La6NiI10 (P-1) by r²SCAN → ε∞ (r2SCAN) 11.30
ordered K0.4Na0.6CdOF (P4mm, no. 99) by r²SCAN → ε∞ (r2SCAN) 3.52
cadmium pyroantimonate (Cd2Sb2O7) (Fd-3m, no. 227) by r²SCAN → ε∞ (r2SCAN) 4.23
barium cadmium tantalate (Ba3CdTa2O9) (P-3m1, no. 164) by r²SCAN → ε∞ (r2SCAN) 4.37